DFT results

When Al3NP2 (#115) is calculated with HSE06, the computed maximum gap around the Fermi energy is 1.116 eV and the computed highest occupied to lowest unoccupied eigenvalue gap is 1.116 eV. When a neutral O vacancy (next to 1 Pt and 2 Sn) in a sheet of SnPt2O6 (27-atom cell) is calculated with HSE06, the computed maximum gap around the Fermi energy is 2.472 eV and the computed highest occupied to lowest unoccupied eigenvalue gap is 2.472 eV. We ran HSE06 on Sn2As2Te5 (#164) and found that its computed maximum gap around the Fermi energy is 0.305 eV and its computed highest occupied to lowest unoccupied eigenvalue gap is 0.305 eV. We ran TASK on Pb3Ga3Ge2SbO14 (#150) and found that its computed maximum gap around the Fermi energy is 4.263 eV and its computed highest occupied to lowest unoccupied eigenvalue gap is 4.263 eV. We ran HISS on Mg2Pb2SnS5 (#160) and found that its computed maximum gap around the Fermi energy is 0.911 eV and its computed highest occupied to lowest unoccupied eigenvalue gap is 0.911 eV. When a neutral Sc vacancy (site 1 of 2) in Sc2Ge2Se5 (Cm) (36-atom cell) is calculated with mBEEF, the computed maximum gap around the Fermi energy is 0.981 eV and the computed highest occupied to lowest unoccupied eigenvalue gap is 0.000 eV. When a Si-on-Al substitution (next to 3 Sb and 1 Se) in Al5Sb3Se3 (#25) (site fraction 1/20) is calculated with r2SCAN, the computed maximum gap around the Fermi energy is 1.197 eV and the computed highest occupied to lowest unoccupied eigenvalue gap is 0.000 eV. We ran LDA on CaH2PbO2Br2 (#8) and found that its computed maximum gap around the Fermi energy is 3.062 eV and its computed highest occupied to lowest unoccupied eigenvalue gap is 3.062 eV. When Au substituting for Cu in Ag3CuF8 (R-3m) (1 in 4) is calculated with HSE06, the computed maximum gap around the Fermi energy is 0.254 eV, the computed highest occupied to lowest unoccupied eigenvalue gap is 0.055 eV, the total spin moment ms of the cell is 0.000 μ_B and the maximum local spin moment is 1.246 μ_B. When a two-dimensional crystal of MnTeMoO6 is calculated with PBEsol, the computed maximum gap around the Fermi energy is 0.911 eV and the computed highest occupied to lowest unoccupied eigenvalue gap is 0.911 eV. When a Si-on-As substitution (site 1 of 2) in Al3PAs2 (#186) (site fraction 1/16) is calculated with LDA (remark: doubtful: the moment doesn't fit the electron count, so bands are partly filled on this k-mesh), the computed maximum gap around the Fermi energy is 1.166 eV and the computed highest occupied to lowest unoccupied eigenvalue gap is 0.000 eV. When a neutral F interstitial defect in Cs2MnSe2 (#72) (supercell of 30 atoms) is calculated with LDA (remark: not the ground state), the computed maximum gap around the Fermi energy is 0.916 eV and the computed highest occupied to lowest unoccupied eigenvalue gap is 0.066 eV. When LiTaO3 (R3c) is measured, the band gap is 4.7 eV. We ran AM05 on ferroelectric LiTaO3 (R3c) and found that its computed maximum gap around the Fermi energy is 3.676 eV and its computed highest occupied to lowest unoccupied eigenvalue gap is 3.676 eV. When Ba2MgAl2As4 (#2) is calculated with r²SCAN+D3(BJ)-ATM, the computed maximum gap around the Fermi energy is 0.622 eV and the computed highest occupied to lowest unoccupied eigenvalue gap is 0.622 eV. We ran PBEsol on a Sb-on-Te substitution in CaGeTe2 (#166) (site fraction 1/14) and found that its computed maximum gap around the Fermi energy is 1.475 eV and its computed highest occupied to lowest unoccupied eigenvalue gap is 0.000 eV. When Fe substituting for Al (site 2 of 2) in CaAl4O7 (C2/c) (1 in 16) is calculated with HSE06, the computed maximum gap around the Fermi energy is 4.733 eV, the computed highest occupied to lowest unoccupied eigenvalue gap is 4.733 eV, the total spin moment ms of the cell is 5 μ_B and the maximum local spin moment is 3.953 μ_B. When an I-on-S substitution in braggite PdPt3S4 (site fraction 1/16) is calculated with HSE06, the computed maximum gap around the Fermi energy is 1.015 eV and the computed highest occupied to lowest unoccupied eigenvalue gap is 0.000 eV. We ran PBEsol+D3 on InBiO4 (#13) (remark: doubtful) and found that its computed maximum gap around the Fermi energy is 1.158 eV. When a Br-on-S substitution in AuGaS2 (#166) (25% Br-doped) is calculated with HSE06, the computed maximum gap around the Fermi energy is 0.816 eV and the computed highest occupied to lowest unoccupied eigenvalue gap is 0.000 eV. When a Rh-on-Sr substitution in scheelite-type strontium molybdate(VI) (site fraction 1/4) is calculated with DD-RSH-CAM, the computed maximum gap around the Fermi energy is 5.141 eV, the computed highest occupied to lowest unoccupied eigenvalue gap is 5.141 eV, the total spin moment ms of the cell is 1 μ_B and the maximum local spin moment is 0.764 μ_B. We ran RS-DDH on GaAl3N3P (#8) and found that its computed maximum gap around the Fermi energy is 1.288 eV and its computed highest occupied to lowest unoccupied eigenvalue gap is 1.288 eV. When Ni substituting for Si (site 1 of 2) in BaSiO3 (R-3m) (16.7% Ni) is calculated with r²SCANh, the computed maximum gap around the Fermi energy is 2.785 eV and the computed highest occupied to lowest unoccupied eigenvalue gap is 2.785 eV. We ran HSE06 on cupric molybdate-III (remark: not the ground state) and found that its computed maximum gap around the Fermi energy is 2.568 eV, its computed highest occupied to lowest unoccupied eigenvalue gap is 2.568 eV and its maximum local spin moment is 0.771 μ_B. When a Cu-on-Cd substitution (site 2 of 2) in ordered Cd0.4Zn0.6Se (#160) (site fraction 1/6) is calculated with SOGGA, the computed maximum gap around the Fermi energy is 0.537 eV and the computed highest occupied to lowest unoccupied eigenvalue gap is 0.000 eV. We ran HSE06@PBE on a neutral Si-on-Ge antisite defect (site 1 of 2) in ordered Ge0.75Si0.25O2 (#5) (supercell of 24 atoms) and found that its computed maximum gap around the Fermi energy is 6.100 eV and its computed highest occupied to lowest unoccupied eigenvalue gap is 6.100 eV. When a neutral Zr-on-vanadium antisite defect in ZrVO4F (#12) (supercell of 28 atoms) is calculated with r2SCAN, the computed maximum gap around the Fermi energy is 2.129 eV and the computed highest occupied to lowest unoccupied eigenvalue gap is 1.141 eV. In experiments on YNbO4 (C2/c), the optical gap is 4.3 eV (luminescence excitation spectrum). We ran HSE06 on fergusonite yttrium orthoniobate and found that its computed maximum gap around the Fermi energy is 5.225 eV and its computed highest occupied to lowest unoccupied eigenvalue gap is 5.225 eV. We ran HISS on HgZn5S6 (#156) and found that its computed maximum gap around the Fermi energy is 2.498 eV and its computed highest occupied to lowest unoccupied eigenvalue gap is 2.498 eV. We ran GW (G0W0 from r²SCAN) on Sc3Ga3Al2N8 (P-4) and found that its computed maximum gap around the Fermi energy is 4.134 eV and its computed highest occupied to lowest unoccupied eigenvalue gap is 4.134 eV. We ran PBEsol on O substituting for F (6-fold site) in Rb3NiF7 (P4/mbm) (1 in 28) (remark: doubtful) and found that its computed maximum gap around the Fermi energy is 0.696 eV. When a P-on-As substitution in Sr5As3H (#193) (site fraction 1/12) is calculated with evGW0@PBEsol, the computed maximum gap around the Fermi energy is 1.405 eV and the computed highest occupied to lowest unoccupied eigenvalue gap is 1.405 eV. We ran HSE06+D3(BJ) on a P-on-Se substitution (next to 3 Zr) in HfZrS2Se2 (#10) (site fraction 1/8) and found that its computed maximum gap around the Fermi energy is 0.862 eV and its computed highest occupied to lowest unoccupied eigenvalue gap is 0.000 eV.